Be3Ni4Si (space group R-3m, no. 166) by G0W0 from r²SCAN -> inelastic lifetime τ of 2 eV electrons in the G0W0 approximation 5.6 fs, single-shot GW inelastic MFP of excited electrons at 2 eV 6.3 nm, single-shot GW inelastic MFP of excited electrons at 5 eV 2.0 nm, G0W0 hole lifetime at 2 eV 4.8 fs, inelastic scattering length of holes at 2 eV in the G0W0 approximation 0.8 nm
Sr4GaSi3 (space group Pmm2) by G0W0 from r²SCAN -> inelastic lifetime τ of 2 eV electrons in the G0W0 approximation 4.2 fs, single-shot GW inelastic MFP of excited electrons at 2 eV 1.8 nm, single-shot GW inelastic MFP of excited electrons at 5 eV 0.7 nm, G0W0 hole lifetime at 2 eV 3.2 fs, inelastic scattering length of holes at 2 eV in the G0W0 approximation 1.0 nm
Au2Mg (space group Pnma, no. 62), start: r²SCAN by G0W0 from r²SCAN -> inelastic lifetime τ of 2 eV electrons in the G0W0 approximation 13.0 fs, single-shot GW inelastic MFP of excited electrons at 2 eV 13.3 nm, G0W0 hole lifetime at 2 eV 12.1 fs, inelastic scattering length of holes at 2 eV in the G0W0 approximation 9.0 nm, single-shot GW inelastic MFP of excited electrons at 5 eV 3.31 nm
B2Rh2Sr (space group Fddd, no. 70) by G0W0 from r²SCAN -> inelastic lifetime τ of 2 eV electrons in the G0W0 approximation 9.5 fs, single-shot GW inelastic MFP of excited electrons at 2 eV 4.0 nm, single-shot GW inelastic MFP of excited electrons at 5 eV 1.2 nm, G0W0 hole lifetime at 2 eV 11.5 fs, inelastic scattering length of holes at 2 eV in the G0W0 approximation 2.1 nm
In2Rh3S2 shandite by G0W0 from r²SCAN -> inelastic lifetime τ of 2 eV electrons in the G0W0 approximation 5.2 fs, single-shot GW inelastic MFP of excited electrons at 2 eV 2.3 nm, single-shot GW inelastic MFP of excited electrons at 5 eV 1.3 nm, G0W0 hole lifetime at 2 eV 3.1 fs, inelastic scattering length of holes at 2 eV in the G0W0 approximation 0.71 nm
Ag4Li4Sn (space group I4/mmm, no. 139) by G0W0 from r²SCAN -> inelastic lifetime τ of 2 eV electrons in the G0W0 approximation 7.2 fs, single-shot GW inelastic MFP of excited electrons at 2 eV 6.5 nm, single-shot GW inelastic MFP of excited electrons at 5 eV 2.05 nm, G0W0 hole lifetime at 2 eV 6.1 fs, inelastic scattering length of holes at 2 eV in the G0W0 approximation 3.9 nm
Au3GeY4 (space group Pmm2, no. 25) by G0W0 from r²SCAN -> inelastic lifetime τ of 2 eV electrons in the G0W0 approximation 3.8 fs, single-shot GW inelastic MFP of excited electrons at 2 eV 1.3 nm, single-shot GW inelastic MFP of excited electrons at 5 eV 0.3 nm, G0W0 hole lifetime at 2 eV 3.2 fs, inelastic scattering length of holes at 2 eV in the G0W0 approximation 1.2 nm
antiperovskite CInY3 by G0W0 from r²SCAN -> inelastic lifetime τ of 2 eV electrons in the G0W0 approximation 8.4 fs, single-shot GW inelastic MFP of excited electrons at 2 eV 1.9 nm, single-shot GW inelastic MFP of excited electrons at 5 eV 0.6 nm, G0W0 hole lifetime at 2 eV 4.4 fs, inelastic scattering length of holes at 2 eV in the G0W0 approximation 2.5 nm
Al2Si (space group Fm-3m, no. 225) by G0W0 from r²SCAN -> inelastic lifetime τ of 2 eV electrons in the G0W0 approximation 6.0 fs, single-shot GW inelastic MFP of excited electrons at 2 eV 8.9 nm, single-shot GW inelastic MFP of excited electrons at 5 eV 3.1 nm, G0W0 hole lifetime at 2 eV 8.1 fs, inelastic scattering length of holes at 2 eV in the G0W0 approximation 7.0 nm
PdRuZr4 (space group P4/mcc, no. 124), start: r²SCAN by G0W0 from r²SCAN -> inelastic lifetime τ of 2 eV electrons in the G0W0 approximation 4.0 fs, single-shot GW inelastic MFP of excited electrons at 2 eV 1.0 nm, G0W0 hole lifetime at 2 eV 3.3 fs, inelastic scattering length of holes at 2 eV in the G0W0 approximation 1.2 nm, single-shot GW inelastic MFP of excited electrons at 5 eV 0.3 nm
PdV (space group P4/mmm, no. 123) by G0W0 from r²SCAN -> inelastic lifetime τ of 2 eV electrons in the G0W0 approximation 3.0 fs, single-shot GW inelastic MFP of excited electrons at 2 eV 0.7 nm, single-shot GW inelastic MFP of excited electrons at 5 eV 0.6 nm, G0W0 hole lifetime at 2 eV 4.2 fs, inelastic scattering length of holes at 2 eV in the G0W0 approximation 1.8 nm
Pd3SrZn2 (space group P6/mmm, no. 191) by G0W0 from r²SCAN -> inelastic lifetime τ of 2 eV electrons in the G0W0 approximation 8.5 fs, single-shot GW inelastic MFP of excited electrons at 2 eV 6.1 nm, single-shot GW inelastic MFP of excited electrons at 5 eV 1.4 nm, G0W0 hole lifetime at 2 eV 16.1 fs, inelastic scattering length of holes at 2 eV in the G0W0 approximation 3.4 nm
Ta5B6 (space group Cmmm) by G0W0 from r²SCAN -> inelastic lifetime τ of 2 eV electrons in the G0W0 approximation 14.5 fs, single-shot GW inelastic MFP of excited electrons at 2 eV 9.1 nm, single-shot GW inelastic MFP of excited electrons at 5 eV 1.4 nm, G0W0 hole lifetime at 2 eV 18.2 fs, inelastic scattering length of holes at 2 eV in the G0W0 approximation 8.3 nm
Bi3S2Se2 (space group C2/m, no. 12) by G0W0 from r²SCAN -> inelastic lifetime τ of 2 eV electrons in the G0W0 approximation 4.6 fs, single-shot GW inelastic MFP of excited electrons at 2 eV 1.7 nm, single-shot GW inelastic MFP of excited electrons at 5 eV 1.4 nm, G0W0 hole lifetime at 2 eV 17.8 fs, inelastic scattering length of holes at 2 eV in the G0W0 approximation 4.4 nm
AuPt3 (space group R-3m, no. 166) by G0W0 from r²SCAN -> inelastic lifetime τ of 2 eV electrons in the G0W0 approximation 6.2 fs, single-shot GW inelastic MFP of excited electrons at 2 eV 8.5 nm, single-shot GW inelastic MFP of excited electrons at 5 eV 2.7 nm, G0W0 hole lifetime at 2 eV 2.5 fs, inelastic scattering length of holes at 2 eV in the G0W0 approximation 1.1 nm
Li4CdIn3 (space group Im-3m) by G0W0 from r²SCAN -> inelastic lifetime τ of 2 eV electrons in the G0W0 approximation 9.9 fs, single-shot GW inelastic MFP of excited electrons at 2 eV 12.3 nm, single-shot GW inelastic MFP of excited electrons at 5 eV 2.8 nm, G0W0 hole lifetime at 2 eV 7.0 fs, inelastic scattering length of holes at 2 eV in the G0W0 approximation 6.3 nm